Calculated properties

Compound  Space group  Case  Theory  Remark  Result
Ga dangling bond with three N back-bonds plus an added O atom near the interface between Al2O3 and Al0.25Ga0.75N(0001)  -  in the Al0.25Ga0.75N, 0.8 Å away from interface 1 with Al2O3, gallium face (0001)  HISS  one site in one model; the site was built around H, so may be tight; a lower structure may be missing; the passivant also bonds to other atoms; not checked against measurements  passivation reaction energy (negative if exothermic) exchanging atoms with O2 molecules (Fermi level at mid-gap of Al0.25Ga0.75N) -1.20 eV; passivation reaction energy (negative if exothermic) from H2O, releasing H2 (Fermi level at mid-gap of Al0.25Ga0.75N) 1.56 eV
Br/Si(100)-(2×1) (two Br per dimer, one on each atom)  -  one impact of a neutral 50 eV Ar atom, at 75° polar incidence onto a 0 K slab, trajectory passing 1.18 Å from Br 2.1 Å over the top and 0.66 Å from Br 2.1 Å over the top, depths measured from the host's highest atom, positive downward, negative above  r2SCAN molecular dynamics  one trajectory, not a mean  depth of the projectile (at 25.9 fs) -4.89 Å; depth of the projectile (at 30.1 fs) -4.73 Å; depth of the projectile (at 63.8 fs) -3.53 Å; depth of the projectile (at 79.4 fs) -3.27 Å; depth of the projectile (at 94.7 fs) -3.57 Å; depth of the projectile (at 129.8 fs) -4.76 Å
CoSi2  Fm-3m  K on Si's site  PBEsol on r2SCAN geometries  not checked against measurements  solution energy (against bulk K and bulk Si) 6.04 eV
unmodified nickel (111)  -  ordered monolayer of the phosphonic acid C12H27O3P (R-PO(OH)2 → RPO3* + H2, R = dodecyl), areal density 3.85 nm⁻², 1-molecule supercell  BEEF-vdW on rev-vdW-DF2 geometries  not checked against measurements; uncertain by about 0.2 μB  change in the ferromagnetic slab's spin moment on coating 0.6 μB per molecule
an O vacancy near the interface of amorphous La2O3 on amorphous SiO2  -  1.2 Å into the amorphous SiO2 from interface 1, total charge 0, reaction: Si-Si + a free H atom → Si• + H-Si, or a bridge of H  HISS  one path at one site in one model; not checked against measurements  forward barrier 0.07 eV; reverse barrier 1.34 eV; reaction energy (final less initial state) -1.28 eV
single Cs atom on unsupported 1H-phase MoTe2 monolayer with one substitutional O at an upper-face Te site  -  -  r2SCAN+rVV10  this method missed its lab check  binding energy (at its deepest site, against the free atom, positive if bound) 2.64 eV; energy relative to the free atom (at the transition state for passing through) 4.46 eV; energy relative to bulk Cs (at its deepest site) -1.86 eV; energy relative to bulk Cs (at the transition state for passing through) 5.24 eV; energy relative to an adatom on the pristine sheet (at its deepest site) -0.92 eV; energy relative to an adatom on the pristine sheet (at the transition state for passing through) 6.18 eV
SnO2 with an amorphous structure  -  reaction Sn-O + HBr → Sn-Br + H-O of one molecule with one Sn-O bond, scission of a representative 2.05 Å bond, with 6 O around the attacked tin and 3 Sn around the leaving oxygen, whose other bonds lie 102° and 130° from it  PBE0-D3(BJ) on r2SCAN+rVV10 geometries  barely checked against measurements; a learned potential made the glass; other bonds change too; probably about 0.2 eV too low, to judge by coupled cluster on molecules; the search is unsure in glasses with a metal; includes a lasting rearrangement of the glass  transition-state energy (relative to the free gas and the empty glass) 4.44 eV
antipolar orthorhombic (Pbca) HfO2 with Er on 6.25% of the cation sites and compensating vacancies on 1.56% of the O sites  -  clamped to the polar phase's (001) plane at +2% biaxial strain, in its own lowest orientation, one quasi-random Hf30Er2O63 cell  DFT (PBEsol)  not checked against measurements  shortest edge of the pseudocubic cell 4.945 Å; middle edge of the pseudocubic cell 5.132 Å; longest edge of the pseudocubic cell 5.345 Å